When tetragonal ErLa2Mn6Si6 (I4/mmm) is calculated with GGA-PBE, the cell volume per atom is 17 Å³ per atom.
We ran GGA-PBEsol on tetragonal YSi2NbO8 (I-4) (+1.5% (100) biaxial strain) and found that its cell volume per atom is 10 Å³ per atom.
We ran SevenNet-l3i5 (machine-learned potential) on trigonal zinc silicon nitride (ZnSiN2) (P3m1) and found that its cell volume per atom is 11 Å³ per atom.
When Ga2AlPAs2 (Imm2) (-1.2% uniaxial strain along [001]) is calculated with GGA-PBE, the cell volume per atom is 23 Å³ per atom.
We ran MEAM (force field) on trigonal Co9Cu5 (P3m1) and found that its cell volume per atom is 11 Å³ per atom.
We ran PBE+D3(BJ) on VAsCl (P3m1) (+1% biaxial strain in the (0001) plane) and found that its cell volume per atom is 18 Å³ per atom.
When HfZrTi2Si2Ge2 (Pm) (-3% biaxial strain in the (100) plane) is calculated with r²SCAN, the cell volume per atom is 16 Å³ per atom.
We ran GGA-PBEsol on cubic K2AgSbBr6 (Fm-3m) (at 1 GPa) and found that its cell volume per atom is 32 Å³ per atom.
When monoclinic Nb3VO8 (P2/m) (-1.5% (001) biaxial strain) is calculated with GGA-PBE, the cell volume per atom is 11 Å³ per atom.
We ran GGA-PBEsol on Co3NiSi8 (Cmmm) and found that its cell volume per atom is 13 Å³ per atom.
When SbB5N6 (P-6m2) is calculated with rVV10, the cell volume per atom is 12 Å³ per atom.
When monoclinic NiAu (C2/m) (-2% (100) biaxial strain) is calculated with SevenNet-l3i5 (machine-learned potential), the cell volume per atom is 14 Å³ per atom.
We ran GGA-PBE on LaGaSe3 (R3c) and found that its cell volume per atom is 33 Å³ per atom.
We ran PET-OMAD-S (machine-learned potential) on GaBP2 (R3m) and found that its cell volume per atom is 16 Å³ per atom.
When triclinic Sr5Sb3O12 (P-1) (uniaxial [010] strain of -0.8%) is calculated with MACE-MPA-0 (machine-learned potential), the cell volume per atom is 15 Å³ per atom.
We ran GGA-PBE on cubic Ba2ZrTiO6 (Fm-3m) (at 10 GPa) and found that its cell volume per atom is 13 Å³ per atom.